First-principles data

Within r²SCAN, Pd5Ba12O2 in C2/m is found to have a density of states at the Fermi level of 0.39 per eV per atom.
Within r²SCAN, LaY2C6 in C2/m is found to have a density of states at the Fermi level of 0.28 per eV per atom.
Within r²SCAN, Sc4Pd2CuAu in R-3m is found to have a density of states at the Fermi level of 0.69 per eV per atom.
Al2Pd2MgLi in P-3m1 was studied in r²SCAN, where its density of states at the Fermi level equals 0.24 per eV per atom.
TiCuSn in P63/mmc was studied in r²SCAN, where its density of states at the Fermi level equals 0.36 per eV per atom.
Within r²SCAN, ZnAg2Mg6 in P-3m1 is found to have a density of states at the Fermi level of 0.29 per eV per atom.
IrFe2V in P4/mmm was studied in r²SCAN, where its density of states at the Fermi level equals 0.67 per eV per atom.
Within r²SCAN+rVV10, Bi2Pt2Ba in P21/m is found to have a density of states at the Fermi level of 0.50 per eV per atom.